First-principles data

Within DFT-r2SCAN, SrAu5Al2As [P21/m] is found to have an average volume per atom of 20 Å³ per atom. Within DFT-PBEsol, CoCu [P-3m1] is found to have an average volume per atom of 11 Å³ per atom.